Simulation summary

DFT (r2SCAN) predicts that TiTa4Nb in P-3m1 has an avg. Bader charge (Ti) of 1.02 e, an avg. Bader charge (Ta) of -0.26 e and an avg. Bader charge (Nb) of 0.03 e.